Calculations on a surface O atom (bonded to H and 2 Zn; 0.1 Å above the adsorbate-free surface's top heavy atom; one of 2 alike) beside the adsorbed product of the step O-H* + Hf(NMe2)4 → O-Hf(NMe2)3* + HNMe2 on (0001) face of wurtzite-structure ZnO after hydroxylation, carrying 5.6 OH bridges per nm² (coverage 0.92 per nm²) with r²SCAN ΔSCF on r²SCAN+rVV10 geometries (remark: its lab check passed, but had no case like this; the slab has an unscreened polarization field; the product may have lower forms) yield an O 1s XPS shift due to final-state effects, measured from the substrate's own peak of 0.96 eV.